DFT results

Zn2SSe in P-4m2
functional: GGA-PBE
unit cell dimension a: 3.948 angstrom
c: 5.582 angstrom

HfZrN2 in P-6m2, neutral vacant hafnium site (VHf), supercell of 36 atoms
functional: GGA-PBEsol
mean density of states in a window of roughly ±0.4 eV centred on E_F: 0.262 states/eV per atom

Co3NiGeSi3 in R3
functional: optB86b-vdW
mean density of states in a window of roughly ±0.4 eV centred on E_F: 0.352 states/eV per atom

GaTe, bromine incorporated on the tellurium sublattice (BrTe) in a sheet, on 1 of 18 sublattice sites
functional: PBE+D3
remark: doubtful: it includes the strain energy of another functional's geometry
energy of substitution: 0.21 eV

Pt5NiSi3 in Amm2
functional: GGA-PBEsol
unit cell dimension a: 3.485 angstrom
cell length b: 11.26 angstrom
c: 6.396 angstrom
density: 14.79 g/cm³
nearest-neighbor distance averaged over all atoms: 2.390 angstrom
minimum distance between any two atoms: 2.335 angstrom

Hf6ZrTiC2N6 in Pm, neutral carbon antisite on the nitrogen site (CN) (site 1 of 6), 32-atom simulation cell, with respect to the elemental phases
functional: r²SCAN
remark: doubtful: it includes the strain energy of another functional's geometry
formation energy E_f: 1.32 eV

ZnO, (10-10) face, film 11.4 angstroms in thickness
functional: GGA-PBE
nearest-neighbor distance averaged over all atoms: 1.947 angstrom
separation of the film's two opposite outermost atomic planes: 9.487 angstrom
minimum distance between any two atoms: 1.870 angstrom

Sb4SeTe5 in Cm, silicon incorporated on the antimony sublattice (SiSb) (site 3 of 4), doped with 25% silicon
functional: r²SCAN
unit cell dimension a: 21.35 angstrom
cell length b: 4.124 angstrom
c: 7.233 angstrom
⟨d⟩ from the doped site to its 6 NNs: 2.945 angstrom
atomic volume change ΔΩ/Ω_0: -4.924 %

LiPbOI in C2/m, (010) surface, 4.1 Å film
functional: GGA-PBE
nearest-neighbor distance averaged over all atoms: 2.113 angstrom
separation of the film's two opposite outermost atomic planes: 2.027 angstrom
minimum distance between any two atoms: 1.769 angstrom

TiSe, (100)-cut slab, thickness ≈ 10 Å, B substituted for the outermost Se
functional: GGA-PBEsol
work function φ: 5.04 eV

ZrS2 in Pca21, (100) surface, 9.6 Å film
functional: optB88-vdW
theoretical direct band gap: 1.397 eV

HfTaSe4 in P2/m, 2D slab, 2 layers thick
functional: PBE+D3(BJ)
nearest-neighbor distance averaged over all atoms: 2.616 angstrom
thickness between the outermost atoms: 9.391 angstrom
mean interlayer distance: 6.099 angstrom

InAlPSb in P3m1, (11-20) face, film 8.5 angstroms in thickness
functional: GGA-PBE
theoretical band gap: 0.92 eV

NiCu2 in Fmmm
functional: GGA-PBE
volume per atom: 11.5 Å³ per atom

GeSb2Se2Te2 in R3m
functional: rev-vdW-DF2
unit cell dimension a: 4.161 angstrom
c: 39.88 angstrom
density: 6.075 g/cm³
nearest-neighbor distance averaged over all atoms: 2.879 angstrom
mean interlayer distance: 13.29 angstrom

MgTa2O6 in P42/mnm, (001) surface, 9.3 Å film
functional: HSE06@PBE
CBM depth below vacuum: 4.29 eV

K4ZnCSe in R3m, (11-20) surface, 8.3 Å film
functional: GGA-PBE
remark: doubtful
work function φ: 2.35 eV

tetragonal BaTiO3, neutral vacant oxygen site (VO) (next to 2 Ti), supercell of 30 atoms
functional: GGA-PBEsol
remark: doubtful: the moment doesn't fit the electron count, so bands are partly filled on this k-mesh
total spin moment m_s of the cell: 1.04 μB
highest spin moment of any atom: 0.177 μB

ZrC in R3m, (11-20) face, film 8.2 angstroms in thickness
functional: PET-MAD-S 1.6 (machine-learned potential)
surface energy per unit area: 2.16 J m⁻²
measured: ZrC (Fm-3m): mean surface energy 0.9 J/m²

WC-type MoN
functional: LDA
mean density of states in a window of roughly ±0.2 eV centred on E_F: 0.528 states/eV per atom
mean Fermi velocity ⟨v_F⟩: 6.439 10⁵ m/s

Nb4FeSi in P4/mcc
functional: GGA-PBE
volume per atom: 16.1 Å³ per atom

Zn6S5Se in P3m1, bromine incorporated on the sulfur sublattice (BrS) (site 5 of 5), on 1 of 20 sublattice sites
functional: MACE-MPA-0 (machine-learned potential)
energy of substitution: 0.35 eV

CrB4 in Immm, (110) face, film 9.7 angstroms in thickness
functional: GGA-PBEsol
remark: doubtful
mean density of states in a window of roughly ±0.2 eV centred on E_F: 0.320 states/eV per atom

Sr2PdO3 in Immm, neutral Sr interstitial, 30-atom cell, from the pure elements
functional: optB86b-vdW
remark: doubtful: it includes the strain energy of another functional's geometry
formation energy E_f: 2.07 eV